Calculated properties

glassy Te0.52Ge0.28Sb0.12Si0.08
functional: r²SCAN+rVV10
remark: a learned potential made the glass
material density: 5.319 g cm⁻³
modulus of elasticity: 23.8 GPa
average coordination number: 2.87
average bond distance: 2.700 Å
energy of formation ΔEf: 0.0536 eV/atom

non-crystalline Ni0.61Ti0.32B0.07
functional: DFT (r2SCAN)
remark: a learned potential made the glass
material density: 7.197 g cm⁻³
average coordination number: 12.2
average bond distance: 2.566 Å
energy of formation ΔEf: -0.317 eV/atom

glassy Zn0.47In0.22Ga0.16Sn0.15O1.34
functional: r²SCAN+rVV10
remark: a learned potential made the glass
material density: 6.037 g cm⁻³
modulus of elasticity: 105 GPa
average coordination number of the cations: 4.80
average bond distance: 2.028 Å
energy of formation ΔEf: -1.73 eV/atom

glassy La0.59Hf0.29Al0.12O1.65
functional: r²SCAN+rVV10
remark: a learned potential made the glass
material density: 6.828 g cm⁻³
modulus of elasticity: 101 GPa
average coordination number of the cations: 6.30
average bond distance: 2.321 Å
energy of formation ΔEf: -3.70 eV/atom

glassy Te0.51As0.29Sb0.2
functional: r²SCAN+rVV10
remark: a learned potential made the glass
material density: 5.589 g cm⁻³
modulus of elasticity: 21.0 GPa
average coordination number: 2.62
average bond distance: 2.749 Å
energy of formation ΔEf: 0.0660 eV/atom

non-crystalline GeSeS (atomic ratio Ge:Se:S = 14:72:14)
functional: r²SCAN+rVV10
remark: a learned potential made the glass
material density: 3.900 g cm⁻³
modulus of elasticity: 12.0 GPa
average coordination number: 2.28
average bond distance: 2.336 Å
energy of formation ΔEf: -0.0392 eV/atom

glassy La0.73Al0.2Hf0.07O1.54
functional: r²SCAN+rVV10
remark: a learned potential made the glass
material density: 5.983 g cm⁻³
modulus of elasticity: 82.4 GPa
average coordination number of the cations: 6.01
average bond distance: 2.349 Å
energy of formation ΔEf: -3.63 eV/atom

glassy zirconium magnesium oxynitride (Mg/(Zr+Mg) = 0.47, N/(N+O) = 0.5)
functional: r²SCAN+rVV10
remark: a learned potential made the glass
material density: 4.406 g cm⁻³
modulus of elasticity: 119 GPa
average coordination number of the cations: 4.90
average bond distance: 2.104 Å
energy of formation ΔEf: -2.29 eV/atom

glassy Al0.36Hf0.24Ti0.22Ta0.18O1.91
functional: r²SCAN+rVV10
remark: a learned potential made the glass
material density: 6.062 g cm⁻³
modulus of elasticity: 130 GPa
average coordination number of the cations: 5.49
average bond distance: 1.959 Å
energy of formation ΔEf: -3.31 eV/atom

glassy Se0.54S0.25Ag0.21
functional: r²SCAN+rVV10
remark: a learned potential made the glass
material density: 4.943 g cm⁻³
modulus of elasticity: 24.9 GPa
average coordination number: 3.18
average bond distance: 2.515 Å
energy of formation ΔEf: 0.0722 eV/atom

glassy silicon aluminum oxynitride (Al/(Si+Al) = 0.14, N/(N+O) = 0.81)
functional: r²SCAN+rVV10
remark: a learned potential made the glass
material density: 2.994 g cm⁻³
modulus of elasticity: 215 GPa
average coordination number of the cations: 4.05
average bond distance: 1.744 Å
energy of formation ΔEf: -1.42 eV/atom

glassy silicon magnesium oxynitride (Mg/(Si+Mg) = 0.47, N/(N+O) = 0.38)
functional: r²SCAN+rVV10
remark: a learned potential made the glass
material density: 2.899 g cm⁻³
modulus of elasticity: 140 GPa
average coordination number of the cations: 4.38
average bond distance: 1.888 Å
energy of formation ΔEf: -2.24 eV/atom

amorphous Zr35Mg26La24Hf15 oxide
functional: r²SCAN+rVV10
remark: a learned potential made the glass
material density: 5.882 g cm⁻³
modulus of elasticity: 115 GPa
average coordination number of the cations: 6.03
average bond distance: 2.198 Å
energy of formation ΔEf: -3.54 eV/atom

glassy zirconium hafnium oxynitride (Hf/(Zr+Hf) = 0.14, N/(N+O) = 0.22)
functional: r²SCAN+rVV10
remark: a learned potential made the glass
material density: 6.342 g cm⁻³
modulus of elasticity: 149 GPa
average coordination number of the cations: 6.38
average bond distance: 2.150 Å
energy of formation ΔEf: -3.20 eV/atom

glassy Te0.61Ge0.2Sb0.19
functional: a learned potential
mass density ρm: 5.736 g cm⁻³
number density of atoms: 29.91 atoms/nm³
average coordination number: 3.018

amorphous Si88La12 oxynitride with 20% N
functional: a learned potential
mass density ρm: 2.945 g cm⁻³
number density of atoms: 71.16 atoms/nm³
average coordination number of the cations: 4.304

glassy Hf0.59Al0.24Sc0.17O1.79
functional: r²SCAN+rVV10
remark: a learned potential made the glass
material density: 7.454 g cm⁻³
modulus of elasticity: 152 GPa
average coordination number of the cations: 6.03
average bond distance: 2.059 Å
energy of formation ΔEf: -3.63 eV/atom

amorphous La42Al30Sc28 oxide
functional: r²SCAN+rVV10
remark: a learned potential made the glass
material density: 4.912 g cm⁻³
modulus of elasticity: 101 GPa
average coordination number of the cations: 5.80
average bond distance: 2.234 Å
energy of formation ΔEf: -3.61 eV/atom

glassy Ga0.5Sn0.29Zn0.21O1.54
functional: r²SCAN+rVV10
remark: a learned potential made the glass
material density: 5.849 g cm⁻³
modulus of elasticity: 120 GPa
average coordination number of the cations: 5.01
average bond distance: 1.976 Å
energy of formation ΔEf: -1.85 eV/atom

glassy Hf0.64Mg0.3Al0.06O1.67
functional: r²SCAN+rVV10
remark: a learned potential made the glass
material density: 7.758 g cm⁻³
modulus of elasticity: 143 GPa
average coordination number of the cations: 5.77
average bond distance: 2.073 Å
energy of formation ΔEf: -3.51 eV/atom

glassy S0.507As0.41Te0.083
functional: a learned potential
mass density ρm: 3.389 g cm⁻³
number density of atoms: 35.49 atoms/nm³
average coordination number: 2.423

glassy Ta0.59Al0.21Si0.14Ti0.06O2.19
functional: r²SCAN+rVV10
remark: a learned potential made the glass
material density: 6.073 g cm⁻³
modulus of elasticity: 97.4 GPa
average coordination number of the cations: 5.14
average bond distance: 1.886 Å
energy of formation ΔEf: -3.05 eV/atom

glassy Y0.37Al0.36Hf0.27O1.64
functional: r²SCAN+rVV10
remark: a learned potential made the glass
material density: 5.792 g cm⁻³
modulus of elasticity: 131 GPa
average coordination number of the cations: 5.70
average bond distance: 2.103 Å
energy of formation ΔEf: -3.62 eV/atom

glassy Si0.66Y0.23P0.11O1.94
functional: r²SCAN+rVV10
remark: a learned potential made the glass
material density: 2.914 g cm⁻³
modulus of elasticity: 69.2 GPa
average coordination number of the cations: 4.51
average bond distance: 1.833 Å
energy of formation ΔEf: -3.08 eV/atom